Simulation summary

With DFT (LDA), we obtain for Cu4MoWSe8 in I-4m2 a formation enthalpy of -0.3 eV/atom.
Calculations on orthorhombic barium germanate with DFT (PBEsol) yield a formation enthalpy of -2.4 eV/atom.
With r²SCAN+SOC, we obtain for orthorhombic W₆Mo in Fmmm, #69 (remark: doubtful: it includes the strain energy of another functional's geometry) a formation enthalpy of 0.0 eV/atom.
Calculations on orthorhombic Rb₃TlTa₂S₂Br₁₀ in Pmm2, #25 with DFT (r2SCAN) yield a formation enthalpy of -1.5 eV/atom.
With rev-vdW-DF2, we obtain for monoclinic Bi₄STeSe₄ in Cm, #8 a formation enthalpy of -0.4 eV/atom.
With MS-B86bl, we obtain for VZn3Pt5 in Imm2 (remark: doubtful: it includes the strain energy of another functional's geometry) a formation enthalpy of -0.4 eV/atom.
With r²SCAN+SOC, we obtain for LaRuGe in P4/nmm (remark: doubtful: it includes the strain energy of another functional's geometry) a formation enthalpy of -0.7 eV/atom.
Calculations on monoclinic BaAu₁₁Zn in C2/m, #12 with DFT (r2SCAN) yield a formation enthalpy of -0.3 eV/atom.